Al(Me-amd)(CH3)2 adsorbed on Al-terminated RuAl(100), Me-amd: N,N'-dimethylacetamidinate by r²SCAN+rVV10//rev-vdW-DF2 (remark: the same calculation in rev-vdW-DF2 missed its lab check on binding energies) → harmonic free energy of adsorption at 10 Pa (200 °C) -0.09 eV, harmonic free energy of adsorption at 10 Pa (300 °C) 0.29 eV, harmonic free energy of adsorption at 10 Pa (400 °C) 0.66 eV